Calculated properties

## Cd₂BO₃F (R3̄c, no. 167)
PET-OMat-S (machine-learned potential) results
B_0: 62 GPa

## La2ZrO2 (I4/mmm)
PBEsol results
V/N: 24.1 Å^3/atom

## Ru2Co3PtAl2 (Pmmm)
HSE06 results
remark: doubtful: it relaxed to a cell whose proportions differ from the given one's by over 8%
V/N: 12.3 Å^3/atom

## NbMoB₂ (Amm2, no. 38)
PBEsol results
V/N: 10.7 Å^3/atom

## TaNb₂WC₄ (R3m, no. 160)
PBEsol results
enthalpy of formation: -0.45 eV atom⁻¹

## Y₃Tl (Pm3̄m, no. 221), -1.5% biaxial strain parallel to (111)
HSE06 results
calculated bandgap energy: 0.00 eV

## K2LaNb5O15 (P4/mbm), -2.4% biaxial strain in the (001) plane
PBEsol results
energy difference ΔE with respect to the unstrained lattice: 17.41 meV atom⁻¹
average in-plane normal stress (+ tensile, − compressive): -8.877 GPa

## MoP2 (Pa-3)
r2SCAN results
DOS within ~0.4 eV of E_F: 0.667 states/eV per atom
spin polarization around the Fermi energy: 49.70 %
G_H: 9.14 GPa
modulus of elasticity (Hill average): 26.74 GPa
largest single-site spin moment (m_max): 1.980 Bohr magnetons
total-energy difference E − E_C2/m: 617.9 meV atom⁻¹

## WGeSi₂O₈ (P3, no. 143)
r2SCAN results
DOS within ~0.4 eV of E_F: 0.440 states/eV per atom

## Pb₃ZnSe₃Te (Pm, no. 6)
PBEsol results
m_e*: 0.93 m_0

## Na2H16SO12 (P-1), +2.25% biaxial strain in the (001) plane, other dimensions held
HSE06+D3 results
m_e*: 0.53 m_0

## Sr2PtHg (R3m)
PBEsol results
DOS within ~0.2 eV of E_F: 0.592 states/eV per atom

## HfNbInC (P3̄m1, no. 164)
AM05 results
enthalpy of formation: -0.64 eV atom⁻¹

## Mg₆Pd₄ZnCdSi₄ (Cm, no. 8)
SevenNet-l3i5 (machine-learned potential) results
V/N: 17.1 Å^3/atom

## CuSiP₂ (I4̄2d, no. 122), under uniaxial strain of -3.6% in the [100] direction
SG4 results
DOS within ~0.2 eV of E_F: 0.485 states/eV per atom
energy difference ΔE with respect to the unstrained lattice: -1.441 meV atom⁻¹
uniaxial stress (+ tensile, − compressive): 0.153 GPa

## β-tridymite SiO2 (P63/mmc)
LDA+U results
remark: doubtful
hole effective mass (harmonic mean over directions): 1.429 m_0